Calculations on substitutional Sn on the Al site in intermetallic PtZn2Al (P63/mmc, no. 194) (1 in every 8 substituted) with DFT-r2SCAN yield an energy of substitution of 1.35 eV.

Calculations on substitutional Al on the Ga site (site 3 of 4) in As5Ga4In4P3 (P3m1, no. 156) (1 in every 12 substituted) with DFT-HSE06 (remark: doubtful: it includes the strain energy of another functional's geometry) yield an energy of substitution of -0.36 eV.

With DFT-r2SCAN, we obtain for substitutional Nb on the Ta site in LiBa3Ta2O9 (lithium barium tantalum oxide) (P-3m1, no. 164) (1 in every 6 substituted) a density of states within about 0.4 eV of the Fermi energy of 0.638 states/eV per atom.

Calculations on Mg2PdBi (P4/mmm) with PET-OMat-S (machine-learned potential) (remark: doubtful: it relaxed to a cell whose proportions differ from the given one's by over 8%) yield a C44 of 3.72 GPa and a Hill-averaged Poisson ratio of 0.384.

Calculations on substitutional Be in tellurium (P3121, no. 152) (11.1% Be substitution) with DFT-r2SCAN (remark: doubtful) yield a c-axis length of 5.869 angstrom.

With DFT-r2SCAN, we obtain for AlAsIn2Sb2 (F222, no. 22) a computed bandgap of 0.00 eV.

Calculations on substitutional Nb on the Mo site in intermetallic W2MoAl (Ama2, no. 40) (1 in every 8 substituted) with DFT-PBEsol yield a density of states within about 0.4 eV of the Fermi energy of 0.384 states/eV per atom.

With MACE-MPA-0 (machine-learned potential), we obtain for the (10-10) face of C2NZr3 (P-3m1, no. 164) (film 11.4 angstroms in thickness) a specific surface energy of 3.38 J m⁻².

Calculations on AuCu4 (Immm) with PET-OMat-S (machine-learned potential) yield a volume of 13.1 A^3/atom.

Calculations on filled skutterudite NdOs4P12 with DFT-HSE06 yield a density of states within about 0.4 eV of the Fermi energy of 0.264 states/eV per atom, a spin polarisation in the vicinity of the Fermi level of -0.87 % and a maximum site-projected spin moment of 2.884 μB.

Calculations on substitutional Ir on the Ta site in B-tantalum pentoxide (12.5% Ir substitution) with mBEEF yield a net μ_spin per cell of 1.999 μB and a maximum site-projected spin moment of 1.059 μB.

With HSE12s, we obtain for the (10-11) surface of NiCu2Sn4 (R-3m) (10.8 Å film) a computed bandgap of 0.00 eV.

Calculations on the (1 0 0) face of BaSr2O3 (barium strontium oxide) (Immm, no. 71) (film 3.7 angstroms in thickness) with DFT-PBEsol yield a specific surface energy of 0.75 J m⁻².

Calculations on a neutral Hf self-interstitial in ordered HfSe0.5Te1.5 (P-3m1, no. 164) (36-site supercell, all Δμ = 0 relative to the elemental phases) with SevenNet-0+D3(BJ) (machine-learned potential) yield an E_f of -0.81 eV.

With MACE-MPA-0 (machine-learned potential), we obtain for Hf3Ta4TiSi4 (hafnium tantalum titanium silicide) (Amm2, no. 38) a polycrystalline shear modulus in the Voigt-Reuss-Hill approximation of 92.27 GPa, a Hill-averaged Young's modulus of 236.4 GPa, a highest Gamma-point phonon wavenumber of the calculated cell of 318.9 cm-1, a formation energy referenced to the P4/mbm phases of TaTiSi and HfTaSi of 7.718 meV atom⁻¹, a Hill-averaged Poisson ratio of 0.281 and a polycrystalline longitudinal elastic wave velocity vl of 5.116 km s⁻¹.

With DFT-HSE06, we obtain for the (11-20) face of ordered Ga0.5Al0.5Bi (R3m, no. 160) (film 11.2 angstroms in thickness) a computed minimum vertical band gap of 0.556 eV.

Calculations on Pd3NiSe6 (palladium nickel selenide) (R3, no. 146) with DFT-r2SCAN yield a unit-cell parameter a of 6.386 angstrom and a c-axis length of 16.68 angstrom.

With DFT-HSE06, we obtain for the (1 0 0) face of ordered Mg0.2Cd0.8O (I-4, no. 82) (film 3.9 angstroms in thickness) a computed bandgap of 1.98 eV.

With DFT-PBEsol, we obtain for intermetallic V3Cu2 (I4/mmm, no. 139) a wavenumber of the lowest-lying optical phonon at the Brillouin zone centre (negative if imaginary) of 151.5 cm-1.

Calculations on intermetallic La5Ag3 (P4/mmm, no. 123) with DFT-PBEsol yield a volume of 27.9 A^3/atom.

With DFT-PBEsol, we obtain for the (10-11) face of Al2Cs2O7Sb2 (P-3m1, no. 164) (film 8.7 angstroms in thickness) a computed bandgap of 1.76 eV.

With HISS, we obtain for the (1 1 0) face of CsPSSe2 (Immm, no. 71) (film 5.7 angstroms in thickness) an EA of 2.79 eV.

With DFT-PBEsol, we obtain for a slab model of the (10-10) surface of intermetallic Mo2Zn (approx. thickness: 12 Å, orientation: {211} (parent cubic basis), substitution: Al for outermost Mo) a computed bandgap of 0.00 eV.

Calculations on the (1 0 0) face of CdHg2Zn2Te5 (cadmium mercury zinc telluride) (C2, no. 5) (film 10.0 angstroms in thickness) with DFT-HSE06 yield an average distance from each atom to its closest neighbor of 2.616 angstrom, a slab thickness between the outermost nuclei of 10.03 angstrom and a minimum distance between any two atoms of 2.455 angstrom.

Calculations on the (1 0 0) face of Cu2GeS2Te (Imm2, no. 44) (film 7.8 angstroms in thickness) with DFT-r2SCAN yield an IP of 5.11 eV.

With DFT-PBEsol, we obtain for the (110) surface of TiVMoPt (F-43m) (4.3 Å film) a specific surface energy of 2.41 J m⁻².

Calculations on LaRh (P21/m) with MACE-MPA-0 (machine-learned potential) yield a polycrystalline shear modulus in the Voigt-Reuss-Hill approximation of 19.40 GPa, a Hill-averaged Young's modulus of 53.72 GPa, a Hill-averaged Poisson ratio of 0.384, a polycrystalline longitudinal elastic wave velocity vl of 3.517 km s⁻¹, a polycrystalline transverse sound velocity of 1.524 km s⁻¹ and a Debye temperature derived from elastic moduli of 177.6 K.

With DFT-HSE06, we obtain for a neutral Se-site vacancy (site 3 of 8) in ordered Cd0.625Zn0.375Se (P3m1, no. 156) (simulation box of 48 atoms) a computed largest energy gap near the Fermi level of 1.398 eV and a computed energy gap between occupied and unoccupied states of 1.398 eV.

Calculations on Ga2V2O7 (gallium vanadium oxide) (C2/m, no. 12) with SCAN+rVV10 yield a maximum site-projected spin moment of 1.039 μB.

With DFT-HSE06, we obtain for substitutional Zn on the Au site (site 4 of 5) in intermetallic MgAu14Cu (P4/mmm, no. 123) (1 in every 28 substituted) a density of states within about 0.4 eV of the Fermi energy of 0.245 states/eV per atom.

Calculations on the (0001) face of Mg2YAs2 (magnesium yttrium arsenide) (P-3m1, no. 164) (film 13.7 angstroms in thickness) with DFT-HSE06 yield a density of states within about 0.2 eV of the Fermi energy of 0.377 states/eV per atom.

Calculations on LaMoO4 (lanthanum molybdenum oxide) (I41/amd, no. 141) with DFT (LDA) (remark: doubtful: it includes the strain energy of another functional's geometry) yield an enthalpy of formation of -2.75 eV atom⁻¹.